At the DFT-r2SCAN level, a hexagonal ordered Zr0.25Ti0.75(0001) slab [P63/mmc] shows a work function φ of 4.34 eV.

At the DFT-r2SCAN level, the (130) surface of CaFe3O5 [Cmcm] shows a work function φ of 3.24 eV.

According to DFT-r2SCAN, a hexagonal Ho5Tl4(10-10) slab [P63/mcm] has a work function φ of 3.86 eV.

At the DFT-r2SCAN level, a tetragonal ThRhSi3(110) slab [I4mm] shows a work function φ of 4.00 eV.

According to DFT-r2SCAN, the (001) surface of Rh3Bi2S2 [C2/m] has a work function φ of 4.56 eV.

At the r2SCAN+rVV10 level, a monoclinic Ba4Pt(102) slab [P2/m] shows a work function φ of 2.39 eV.

At the DFT-r2SCAN level, a rhombohedral Ti3Ru4Si(12-38) slab [R-3m] shows a work function φ of 3.86 eV.

At the DFT-r2SCAN level, a hexagonal MgCo6Ge6(11-20) slab [P6/mmm] (nonmagnetic calculation) shows a work function φ of 3.91 eV.

According to DFT-r2SCAN, the (311) surface of W3Cr [Fm-3m] has a work function φ of 3.96 eV.

According to DFT-r2SCAN, a monoclinic TiNb2C2(131) slab [C2/c] has a work function φ of 3.93 eV.

According to DFT-r2SCAN, a monoclinic Sc4Se2S3(101) slab [C2/m] has a work function φ of 3.57 eV.

According to r2SCAN+rVV10, a tetragonal YAg2(001) slab [I4/mmm] has a work function φ of 4.43 eV.

At the DFT-r2SCAN level, the (112) surface of PmCd2Sn [P4/mmm] shows a work function φ of 3.48 eV.

According to DFT-r2SCAN, a tetragonal NdMn4Si2(211) slab [P42/mnm] has a work function φ of 3.91 eV.

At the DFT-r2SCAN level, an orthorhombic Pt3CuAl(010) slab [Cmcm] shows a work function φ of 5.46 eV.

According to r2SCAN+rVV10, a hexagonal La5Sb3(10-10) slab [P63/mcm] has a work function φ of 3.47 eV.

At the DFT-r2SCAN level, a hexagonal ZrAgZn(10-10) slab [P63/mmc] shows a work function φ of 4.82 eV.

At the r2SCAN+rVV10 level, a tetragonal La2HgSb4(110) slab [P-4m2] shows a work function φ of 4.06 eV.

According to DFT-r2SCAN, a rhombohedral Hf2Te3(0001) slab [R-3] has a work function φ of 3.47 eV.

According to DFT-r2SCAN, a rhombohedral Ti2VMo2(01-15) slab [R-3m] has a work function φ of 4.51 eV.

According to DFT-r2SCAN, an orthorhombic ZrTiIr(012) slab [Pnma] has a work function φ of 3.69 eV.

At the DFT-r2SCAN level, a monoclinic Fe5Sn(31-2) slab [C2/m] shows a work function φ of 4.01 eV.

According to DFT-r2SCAN, the (10-13) surface of ScHf3Zr2 [P-62m] has a work function φ of 3.56 eV.

At the DFT-r2SCAN level, an orthorhombic HfZnAl(013) slab [Imma] shows a work function φ of 4.08 eV.

According to DFT-r2SCAN, a tetragonal BiIn3Te2(211) slab [I4/mmm] has a work function φ of 4.41 eV.

At the DFT-r2SCAN level, the (112) surface of SrNi2Si2N [I4/mmm] (no spin) shows a work function φ of 3.54 eV.

At the DFT-r2SCAN level, a monoclinic YFeSi2(100) slab [P21/m] shows a work function φ of 3.02 eV.

At the RPBE level, a monoclinic NiGeSb(100) slab [P21/c] (nonmagnetic calculation) shows a work function φ of 4.48 eV.

According to DFT-r2SCAN, the (11-20) surface of Pt3Be2 [P-3m1] has a work function φ of 5.07 eV.

According to DFT-r2SCAN, a tetragonal W2B(112) slab [I4/mcm] has a work function φ of 4.21 eV.

According to DFT (LDA), the (101) surface of C54 TiGe2 [Fddd] has a work function φ of 4.51 eV.

According to DFT-r2SCAN, a tetragonal Zr2Pt(321) slab [I4/mcm] has a work function φ of 3.75 eV.